Computed values

compound & case & method & remark & result \\
\hline
otherwise H-terminated Si(110) & band of the bend of SiH bonded to three Si (4 modes per cell) at the reacting site before the step Cl* + H* → HCl(g) (at two bonded surface atoms (Si-Cl and Ge-H)), supercell cross-section 1.3 nm² & rev-vdW-DF2 & not checked against measurements & infrared intensity (per cell, field normal to the surface) 1.9 km/mol \\
α-cristobalite SiO2(101) surface with 4.9 single silanol groups per nm² & band of the bend of OH bonded to Hf and Si (the lower in wavenumber of 2 such; one mode per cell) at the reacting site before the step Hf-O-H* + SiCl4 → Hf-O-SiCl3* + HCl (earlier: HfCl4 binds at O-H and loses Cl as HCl, then H2O replaces the grafted group's Cl with OH, releasing HCl (three times)), supercell cross-section 1.6 nm² & GGA-PBEsol & not checked against measurements; less sure, as it couples to atoms that were held; rough, from few k-points & infrared intensity (per cell, summed over both in-plane directions) 110 km/mol \\